The complex formed by tungsten-site tantalum and selenium-site chlorine in 2H-WSe<sub>2</sub> (2H polytype, experimental lattice constants, charge state 0) was studied in r2SCAN (remark: such values missed their lab check, which had only other elements), where its initial-state W 4f BE shift vs. the perfect crystal (avg. of 2 atoms, 2.6 Å from defect center) equals 0.20 eV, its initial-state Se 3d core-level shift ΔE<sub>B</sub> with respect to the perfect crystal for the atom at 2.6 Å from the defect centre equals -0.17 eV, its initial-state Se 3d BE shift vs. the perfect crystal (avg. of 2 atoms, 2.7 Å from defect center) equals -0.25 eV, its initial-state W 4f core-level shift ΔE<sub>B</sub> with respect to the perfect crystal for the atom at 3.5 Å from the defect centre equals -0.07 eV, its mean Se 3d BE shift vs. defect-free bulk in the initial-state approximation (2 atoms 3.5 Å from the defect centre, lower-valued of 2 groups at this distance) equals -0.22 eV and its average initial-state Se 3d core-level shift (CLS, binding-energy scale) from pristine bulk for 2 atoms in the shell 3.5 Å from the defect center, higher in value of the shell's 2 environments equals 0.03 eV.